With BEEF-vdW, we obtain for neutral sulfur on the arsenic site (S(As)) (next to 3 Se) in As₂SSe₂ (P1̄) (pure-element reservoirs, 50-atom supercell) (remark: doubtful: it includes the strain energy of another functional's geometry) a formation energy of 0.91 eV.

With optPBE-vdW, we obtain for a neutral missing tellurium atom (v(Te)) (site 1 of 6) in Mg₂Zn₅STe₆ (R3m) (pure-element reservoirs, 42-atom supercell) (remark: doubtful: it includes the strain energy of another functional's geometry) a formation energy of 2.49 eV.

With PET-OMAD-S (machine-learned potential), we obtain for a neutral missing silicon atom (v(Si)) (site 7 of 7) in Ge₃Si₇C₂ (P3m1) (pure-element reservoirs, 48-atom supercell) a formation energy of 3.72 eV.

With r2SCAN+SOC, we obtain for a neutral missing palladium atom (v(Pd)) (next to 1 Au and 11 Pd) in Pd₄Au (Immm) (Pd-rich environment, 35 atoms per supercell) (remark: doubtful: it includes the strain energy of another functional's geometry) a formation energy of 1.28 eV.

With PBEsol, we obtain for a neutral missing sulfur atom (v(S)) (site 1 of 5) in Sn₂Pt₂S₇Te (Cm) (pure-element reservoirs, 24-atom supercell) a formation energy of 1.66 eV.

With PET-OMat-S+D3(BJ) (machine-learned potential), we obtain for a neutral Lu vacancy in Sr2LuNbO6 (P21/c) (40-atom cell, from the pure elements) a formation energy of 13.75 eV.

With PET-OMAD-S (machine-learned potential), we obtain for a neutral missing strontium atom (v(Sr)) in Sr₂Au₃AgGa₄ (P4̄m2) (pure-element reservoirs, 30-atom supercell) a formation energy of 3.19 eV.

With PBEsol, we obtain for a neutral missing magnesium atom (v(Mg)) (12-fold site) in CaMg₆Cu₆ (P6/mmm) (pure-element reservoirs, 39-atom supercell) (remark: doubtful) a formation energy of 0.18 eV.

With r2SCAN, we obtain for a neutral Zr-on-Na antisite in NaAu3ZrTe4 (P-43m) (36-atom cell, from the pure elements) (remark: doubtful) a formation energy of 2.82 eV.

Calculations on neutral vanadium on the silicon site (6-fold site) in TaVSi (P6̄2m) (pure-element reservoirs, 27-atom supercell) with mBEEF (remark: doubtful: it includes the strain energy of another functional's geometry) yield a formation energy of 2.43 eV.

With HSE06, we obtain for a neutral missing silicon atom (v(Si)) in La₃RhIn₃Si₂ (P31m) (pure-element reservoirs, 27-atom supercell) (remark: doubtful: it includes the strain energy of another functional's geometry) a formation energy of 1.65 eV.

With HSE06, we obtain for a neutral missing niobium atom (v(Nb)) (site 4 of 6) in Nb₈AsP₇ (Amm2) (pure-element reservoirs, 32-atom supercell) (remark: doubtful: it includes the strain energy of another functional's geometry) a formation energy of 5.07 eV.

With r2SCAN, we obtain for neutral carbon in an interstitial position (Cᵢ) in La₃YGa₄ (P4/mmm) (pure-element reservoirs, 32-atom supercell) a formation energy of 0.12 eV.

Calculations on neutral arsenic on the nitrogen site (As(N)) (next to 1 Al and 3 Ga) in Ga₃AlN₂As₂ (Pm) (pure-element reservoirs, 32-atom supercell) with HSE06 (remark: doubtful: it includes the strain energy of another functional's geometry) yield a formation energy of -0.75 eV.

Calculations on neutral carbon in an interstitial position (Cᵢ) in Ni₇Si (Fm3̄m) (Ni-rich environment, 32 atoms per supercell) with PBEsol yield a formation energy of 1.46 eV.

With PBEsol, we obtain for neutral ruthenium on the rhodium site (Ru(Rh)) in RuRh₂Pt₆ (C2/m) (pure-element reservoirs, 36-atom supercell) a formation energy of 0.04 eV.

With SG4, we obtain for neutral copper on the aluminum site (Cu(Al)) (next to 10 Al and 2 Cu) in CuAl₇ (Fm3̄m) (Al-rich environment, 64 atoms per supercell) (remark: doubtful: it includes the strain energy of another functional's geometry) a formation energy of 0.02 eV.

Calculations on a neutral gallium self-interstitial (Gaᵢ) in InGa₃Al₃Sb₇ (Imm2) (pure-element reservoirs, 28-atom supercell) with r2SCAN+SOC (remark: doubtful: it includes the strain energy of another functional's geometry) yield a formation energy of 1.97 eV.

Calculations on a neutral missing nitrogen atom (v(N)) (site 1 of 2) in GeNO₂ (Pm) (pure-element reservoirs, 32-atom supercell) with rVV10 yield a formation energy of 5.23 eV.

Calculations on a neutral strontium self-interstitial (Srᵢ) in Sr₃PbTe₄ (P4/mmm) (pure-element reservoirs, 32-atom supercell) with LDA (remark: doubtful: it includes the strain energy of another functional's geometry) yield a formation energy of -1.44 eV.

With HSE06, we obtain for a neutral missing lanthanum atom (v(La)) (site 2 of 2) in SrLaO (P1̄) (pure-element reservoirs, 36-atom supercell) (remark: doubtful: it includes the strain energy of another functional's geometry) a formation energy of 2.31 eV.

Calculations on a neutral Cd-on-Ba antisite in Ba2CdTeO6 (Fm-3m) (30-atom cell, from the pure elements) with SevenNet-l3i5 (machine-learned potential) (remark: doubtful: the cell's symmetry or starting geometry may have kept it from a lower structure) yield a formation energy of 5.92 eV.

With PBEsol, we obtain for a neutral Ru vacancy (site 5 of 8) in W3MoRu12 (Pmm2) (32-atom cell, from the pure elements) a formation energy of 2.96 eV.

With r2SCAN+SOC, we obtain for neutral hydrogen in an interstitial position (Hᵢ) in Ca₃La₂ (R3̄m) (Ca-rich environment, 35 atoms per supercell) (remark: doubtful: it includes the strain energy of another functional's geometry) a formation energy of -0.83 eV.

Calculations on a neutral calcium self-interstitial (Caᵢ) in CaYPd₆ (P6̄m2) (pure-element reservoirs, 24-atom supercell) with PET-MAD-S 1.6 (machine-learned potential) (remark: doubtful: the cell, or its vacuum, may be too small for this result) yield a formation energy of 2.94 eV.

With LDA, we obtain for a neutral Ca-on-Ba antisite (site 1 of 3) in Ba3Ca (C2/m) (32-atom cell, Ba-rich) (remark: doubtful: it includes the strain energy of another functional's geometry) a formation energy of -0.47 eV.

With PBEsol, we obtain for a neutral missing cobalt atom (v(Co)) (next to 10 Co and 2 Ni) in Co₅Ni (P6̄2m) (Ni-rich environment, 36 atoms per supercell) a formation energy of 2.07 eV.

Calculations on a neutral missing antimony atom (v(Sb)) in CuSnSbSe₃ (P2₁/m) (pure-element reservoirs, 24-atom supercell) with HSE06 (remark: doubtful: it includes the strain energy of another functional's geometry) yield a formation energy of 1.52 eV.

Calculations on a neutral missing tellurium atom (v(Te)) (site 3 of 5) in Mg₂Cd₄SeTe₅ (Pmm2) (pure-element reservoirs, 24-atom supercell) with HSE06 (remark: doubtful: it includes the strain energy of another functional's geometry) yield a formation energy of 2.66 eV.

Calculations on a neutral yttrium self-interstitial (Yᵢ) in MgY₃N (Pm3̄m) (pure-element reservoirs, 40-atom supercell) with r2SCAN-L (remark: doubtful: it includes the strain energy of another functional's geometry) yield a formation energy of 4.39 eV.

With SOGGA, we obtain for a neutral missing tellurium atom (Va(Te)) (site 3 of 4) in Mo₃VTe₈ (P6̄m2) (pure-element reservoirs, 36-atom supercell) (remark: doubtful: it includes the strain energy of another functional's geometry) a formation energy of 2.33 eV.

With BEEF-vdW, we obtain for a neutral missing platinum atom (v(Pt)) in Fe₄PtPd₃ (Cmmm) (pure-element reservoirs, 32-atom supercell) (remark: doubtful: it includes the strain energy of another functional's geometry) a formation energy of 2.04 eV.